Simulation summary

formula; system; method; remark; saddle-point energy relative to the initial site, ZPE not included [eV]
H ingress at the Sc-terminated (010) face of ScSi; axes c < a < b, the most weakly bound atom of an adsorbed layer of 10.3 H atoms/nm² (6 per cell), with the others left on the surface, from its most stable site up to 2.15 Å deep to that 2.15 to 4.3 Å deep; r2SCAN+rVV10 on rescaled rev-vdW-DF2 geometries; "not checked against measurements; not the effective barrier, as the route passes a lower minimum that would trap the atom"; 0.16
N ingress at the Al-terminated (110) face of Al3Ti; adsorbed nitrogen at 10.0 atoms per nm² (7 per cell), only the most loosely bound atom below the surface, moving from its most favorable site at most 2.15 Å deep to the most favorable one between 2.15 and 5 Å deep; r2SCAN+rVV10 on rescaled rev-vdW-DF2 geometries; "not checked against measurements; the layer reconstructs the surface, and other reconstructions may be lower; a whole plane shifted sideways, so it may depend on the slab's size; metastable, as a structure with a displaced host atom lies lower; the saddle leads to a state with a displaced host atom; not the effective barrier, as the route passes a lower minimum that would trap the atom"; 1.54
near-surface N diffusion into the Si-terminated (112) slab of tetragonal WSi2; adsorbed nitrogen at 4.8 atoms per nm² (4 per cell), only the most loosely bound atom below the surface, moving from its most favorable site at most 2.15 Å deep to the most favorable one between 2.15 and 4.3 Å deep; rev-vdW-DF2; "not checked against measurements; not the effective barrier, as the route passes a lower minimum that would trap the atom"; 1.87
diffusion of B toward the bulk at the Co/Si-terminated CoSi(100) surface; 1.3 × 10¹⁴ B atoms/cm², migration from the most favorable site no deeper than 2.15 Å to the most favorable one 2.15–4.3 Å deep; RPBE on rescaled rev-vdW-DF2 geometries; "not checked against measurements; a host atom moved far off its site; metastable, as a structure with a displaced host atom lies lower; the saddle leads to a state with a displaced host atom; not the effective barrier, as the route passes a lower minimum that would trap the atom"; 0.84